Calculated properties

Task: estimate the r2SCAN+rVV10 result for HfSi (space group P63/mmc) (remark: doubtful: it includes the strain energy of another functional's geometry).
Answer: E − E(Pnma) 692.8 meV/atom

Task: estimate the DFT (LDA) result for AgTlTe (space group Cmcm, No. 63) (remark: doubtful: it includes the strain energy of another functional's geometry).
Answer: E − E(Pnma) 9.30 meV/atom

Task: estimate the rigid-ion Morse (force field) result for rutile SnO2.
Answer: E − E(Pnma) -254.6 meV/atom

Q: What does DFT-PBEsol give for LaYO3 (space group P2_1/m, No. 11)?
A: The E − E(Pnma) is 61.26 meV/atom.

Q: What does DFT-PBEsol give for YScO3 (space group Imma, No. 74)?
A: The E − E(Pnma) is 63.19 meV/atom.

Q: What does SCAN+rVV10 give for CaH2 (space group P4_2/mnm, No. 136)?
A: The E − E(Pnma) is 136.6 meV/atom.

Task: estimate the DFT (LDA) result for WP (space group P6_3/mmc, No. 194) (starting from the wurtzite structure) (remark: doubtful: it includes the strain energy of another functional's geometry).
Answer: E − E(Pnma) 726.5 meV/atom